{"compound": "silylated α-cristobalite SiO2(101) (OSiMe3 coverage 2.4 nm⁻², OH coverage 2.4 nm⁻²)", "system": "band of the Si-O stretch of OH bonded to Si (mixed with the motion of the slab's own bonds; one mode per cell) at the reacting site before the step O-H* + SiMe3(NMe2) → O-SiMe3* + HNMe2, 1.6 nm² cell", "method": "GGA-PBEsol", "remark": "not checked against measurements; one of several forms of this termination", "IR intensity per cell with the field normal to the surface [km/mol]": 16}
{"compound": "gold", "space_group": "#225", "system": "vacancy-carbon pair (V_Au–C_i)", "method": "GGA-PBEsol", "remark": "not checked against measurements", "relative formation energy of C (most stable site = 0) [eV]": 0.29}